First-principles data

- AlGaSeSTe [Cc, monoclinic]: HSE12 (remark: doubtful: it includes the strain energy of another functional's geometry) energy of mixing from Ga2SeSTe and Al2SeSTe in the Cc structure 7.386 meV/atom